[HSE] interstitial C near the a-HfO2/a-InGaZn4O7 interface, 0.4 Å into the amorphous HfO2 from interface 2, bonded to 3 O at charge +4, bonded to 2 O + 1 Zn at charge +2 (remark: one site in one model; a metastable level; not converged with the cell's size; this method missed its lab check): defect level (+3/+2) above E_V of a-InGaZn4O7 = 2.10 eV, thermodynamic transition level (+3/+2), energy below the conduction band minimum of amorphous InGaZn4O7 = 0.37 eV, defect level (+3/+2) above E_V of a-HfO2 = 2.11 eV, thermodynamic transition level (+3/+2), energy below the conduction band minimum of amorphous HfO2 = 3.45 eV
[HISS] N replacing O near the interface of an amorphous Al2O3 layer on amorphous InGaZn4O7, 2.2 Å into the amorphous InGaZn4O7 from interface 1, at a site bonded to 4 Zn (remark: one site in one model; a metastable level in HSE06; the glass itself may hold the carrier; includes a wider rearrangement of the stack; not converged with the cell's size; the same calculation in HSE06 missed its lab check): defect level (+2/+1) above E_V of a-InGaZn4O7 = 2.55 eV